Calculated properties

When an O atom (bonded to 3 In and 1 Zn; 3.66 Å from the defect) at an O vacancy with one H 2.8 Å away (charge -1; as H on metal; the missing O was bonded to 2 In and 1 Zn; the metals nearest to the vacant site are In at 1.8 Å, Zn at 1.9 Å, In at 2.5 Å, Zn at 2.7 Å and In at 3.6 Å) in amorphous In-Zn-O with In:Zn = 5:1 is calculated with DFT (r2SCAN) (remark: not checked against measurements; a learned potential made the glass; it may ionize in a larger cell; metals trap two of the electrons, and in HSE06 such forms are almost never as stable as charge +1; without the cell's charged background, about 0.2 eV higher per unit of positive charge; with the core hole its sign may differ), the initial-state O 1s binding-energy shift (relative to its element's mean in the defect-free film) is -0.10 eV and the initial-state O 1s binding-energy shift (relative to the same atom without the defect) is -0.41 eV.

When ruthenium on the aluminum site in MgAl2O4 spinel is calculated with hybrid DFT (HSE06), the distance from the Ru atom to its nearest neighbour, O (charge +2) is 1.93 Å, the displacement of the Ru atom from the lattice site (charge +2) is 0.00 Å, the distance from the Ru atom to its nearest neighbour, O (charge +1) is 1.95 Å, the displacement of the Ru atom from the lattice site (charge +1) is 0.01 Å, the distance from the Ru atom to its nearest neighbour, O (charge 0) is 2.03 Å and the displacement of the Ru atom from the lattice site (charge 0) is 0.01 Å.

When the cleavage of the Sn–O bond by H2O2 (O–O bond retained) in water for the Sn(OH)3-OSn(OH)3 cluster model of SnO2 (3 further explicit waters, etchant at 1 mol/L, a path on which the metal first binds the new group) is calculated with PBE0-D3(BJ)/SMD//B3LYP-D4 (remark: this method missed its lab check; the change with temperature is unreliable; the metal has fewer neighbors than in many solids, so may react far more easily than its film; the metal may hold too few waters; ωB97M-V's barriers on metals are below measured ones; forms with a further bridge, which can be much lower, were left out), the log10 of the Eyring rate per bond in s⁻¹ (80 °C, 1 mol/L of etchant) is 7.4.

We ran DFT (r2SCAN) on the tetragonal polymorph of HfO2 (P42/nmc) with 3.12% of its cation sites taken by Ca and 3.12% by Mo (stress-free, one quasi-random Hf30CaMoO64 cell) (remark: not checked against measurements) and found that its calculated band gap (counting any defect levels) is 2.69 eV.